Simulation summary

Task: estimate the r²SCAN result for the (010) surface of TiCu3O4 in Cm (5.9 Å film).
Answer: average distance from each atom to its closest neighbor 1.817 Å, extent of the slab's atomic coordinates along the surface normal 5.102 Å and minimum distance between any two atoms 1.749 Å

Task: estimate the MN15-L result for Bi replacing Te (site 6 of 6) in orthorhombic ordered Mg₀.₅Cd₀.₅Te in Pmm2 (with 16.7% bismuth) (remark: doubtful).
Answer: cell spin magnetic moment 0.333 μ_B and largest on-site spin moment 0.150 μ_B